2H-MoSe2, Ta on the Mo site (TaMo) by r2SCAN+rVV10 with HSE06 band edges (remark: The perfect crystal gains by a distortion that a defect or a carrier set off in another calculation, so it is probably unstable at 0 K, and these numbers are for the undistorted form) -> trap level E_t − E_v (0/−) 0.09 eV, trap depth E_c − E_t (0/−) 1.39 eV
zinc-blende SiGe in F-43m, Sb on Si's site next to a vacancy of Ge, an ordered alloy by HSE06 (remark: Sb_Si–v_Ge(+1) can rearrange into a lower defect; Sb_Si–v_Ge(0) can rearrange into a lower defect; Sb_Si–v_Ge can rearrange into a lower defect; at or just beyond a band edge in HSE06) -> trap level E_t − E_v (+/0) 0.00 eV, trap depth E_c − E_t (+/0) 1.09 eV
tetragonal AlN in P42/mnm, missing N atom (VN) by DD-RSH-CAM -> trap level E_t − E_v (3+/2+) 1.17 eV, trap depth E_c − E_t (3+/2+) 4.96 eV, trap level E_t − E_v (2+/+) 1.46 eV, trap depth E_c − E_t (2+/+) 4.67 eV, trap level E_t − E_v (+/0) 4.79 eV, trap depth E_c − E_t (+/0) 1.34 eV
orthorhombic CsSmSiS4 in P212121, interstitial H atom (H_i) by HSE06 (remark: 4f levels left out) -> trap level E_t − E_v (+/−) 2.51 eV, trap depth E_c − E_t (+/−) 1.31 eV
clinoenstatite-type MgGeO3, Mg on the Ge site (MgGe) by r2SCAN with HSE06 band edges -> trap level E_t − E_v (2+/+) 0.11 eV, trap depth E_c − E_t (2+/+) 4.48 eV, trap level E_t − E_v (−/2−) 2.67 eV, trap depth E_c − E_t (−/2−) 1.93 eV
ZrP2O7 in Pnnm, Al on Zr's site by r2SCAN with HSE06 band edges (remark: further charges may be stable; The perfect crystal gains by a distortion that a defect or a carrier set off in another calculation, so it is probably unstable at 0 K, and these numbers are for the undistorted form) -> trap level E_t − E_v (0/−) 1.95 eV, trap depth E_c − E_t (0/−) 4.12 eV
tetragonal LaBiCu2O2S2 in P4mm, F on the O site (FO) by HSE06 (remark: further charges may be stable) -> trap level E_t − E_v (+/0) 1.42 eV, trap depth E_c − E_t (+/0) 0.00 eV
Ba4Sn3O10 in I4/mmm, Sn vacancy, site 2a at 0 0 0 by r2SCAN with HSE06 band edges -> trap level E_t − E_v (+/0) 1.26 eV, trap depth E_c − E_t (+/0) 1.86 eV, trap level E_t − E_v (0/3−) 1.55 eV, trap depth E_c − E_t (0/3−) 1.58 eV, trap level E_t − E_v (3−/4−) 1.75 eV, trap depth E_c − E_t (3−/4−) 1.37 eV
orthorhombic K2TiO3 in Cmcm, missing O atom (VO), site 8e at 0.37 0 0 by HSE06 (remark: further charges may be stable) -> trap level E_t − E_v (2+/+) 3.00 eV, trap depth E_c − E_t (2+/+) 2.19 eV, trap level E_t − E_v (+/0) 3.72 eV, trap depth E_c − E_t (+/0) 1.47 eV
GaN, complex formed by Ca on the Ga site and Ca on the Ga site (CaGa–CaGa) by HSE06 -> trap level E_t − E_v (−/2−) 1.25 eV, trap depth E_c − E_t (−/2−) 1.95 eV
Zr3N4 in Pnma, Pr on Zr's site, site 4c at 0.23 0.25 0.85 by r2SCAN with HSE06 band edges (remark: 4f levels left out) -> trap level E_t − E_v (0/−) 0.00 eV, trap depth E_c − E_t (0/−) 1.98 eV
tetragonal Zn2GeSiN4 in I-4, missing Zn atom (VZn), site 2c at 0 0.5 0.25 by HSE06 -> trap level E_t − E_v (−/2−) 1.63 eV, trap depth E_c − E_t (−/2−) 2.37 eV
tetragonal MgHgCd2Se4 in I-42m, Li on the Cd site (LiCd) by r2SCAN+rVV10 with HSE06 band edges -> trap level E_t − E_v (0/−) 0.19 eV, trap depth E_c − E_t (0/−) 1.42 eV
4H-SiC, interstitial H atom (H_i) by r2SCAN -> trap level E_t − E_v (+/−) 1.34 eV
BeSnAsP in I212121, interstitial H by HSE06 -> trap level E_t − E_v (+/−) 0.93 eV, trap depth E_c − E_t (+/−) 0.44 eV
monoclinic ZrO2, Cu on the Zr site (CuZr) by r2SCAN with HSE06 band edges -> trap level E_t − E_v (−/2−) 1.89 eV, trap depth E_c − E_t (−/2−) 3.31 eV, trap level E_t − E_v (2−/3−) 3.97 eV, trap depth E_c − E_t (2−/3−) 1.23 eV